{"compound": "Zr at the Σ11 (113)[1-10] symmetric tilt grain boundary in fcc Al", "system": "substituting for Al 2.5 Å from the boundary plane, one solute atom per 0.93 nm²", "method": "r²SCAN", "remark": "this method missed its lab check; may depend on the cell's size", "dopant or impurity segregation energy, bulk Al substitutional site as zero (negative if trapped) [eV]": -0.09}